Ga-for-Ge substitution at site 4 in plane 2 of the a-Ti0.33(Si,Ge)0.67-on-Si0.5Ge0.5 contact (coordination 1 Ti + 3 Ge + 1 Si, sample 4)
functional: PET-MAD (a learned potential, unrelaxed)
E_seg relative to the bulk: -0.493 eV

As-on-Ge defect in atomic layer 4 (site 4, next to 2 Ge and 2 Si atoms) of the Si0.5Ge0.5/amorphous Ti0.50(Si,Ge)0.50 junction, sample 1
functional: PET-MAD (a learned potential, unrelaxed)
E_seg relative to the bulk: 0.0776 eV

substitutional Al on Si site 3 of plane 5, with 4 Si nearest neighbors, in wide sample 3 of an amorphous Ti0.50Si0.50 contact to Si
functional: r2SCAN (VASP, unrelaxed)
E_seg relative to the bulk: -0.71 eV
electron barrier height shift: 0.407 eV

S_Si impurity at film site 1 in wide sample 1 of the Si/a-Ti0.50Si0.50 interface (local coordination 4 Ti + 3 Si)
functional: HSE06 + SOC
E_seg relative to the bulk: -2.37 eV
electron barrier height shift: 0.0897 eV

Sb for Si in the film (site 1, with 3 Ti and 3 Si as neighbours) at a contact of amorphous Ti0.50Si0.50 on Si, sample 14
functional: PET-MAD (a learned potential, unrelaxed)
E_seg relative to the bulk: 0.796 eV

P_Si at the a-Ti0.50Si0.50/Si contact (sample 11, plane 2, site 1, neighbours: 1 Ti, 4 Si)
functional: HSE06 + SOC
E_seg relative to the bulk: -0.488 eV
electron barrier height shift: -0.135 eV

Se for Si in the film (site 1, with 2 Ti and 4 Si as neighbours) at a contact of amorphous Ti0.50Si0.50 on Si, wide sample 4
functional: PET-MAD (a learned potential, unrelaxed)
E_seg relative to the bulk: -1.40 eV

In_Si at the a-Hf0.50Si0.50/Si contact (sample 4, plane 1, site 1, neighbours: 1 Hf, 4 Si)
functional: r2SCAN (VASP, relaxed, spin orbit: False)
E_seg relative to the bulk: -1.42 eV
electron barrier height shift: 0.087 eV
change in volume relative to the undoped structure: 7.18 Å³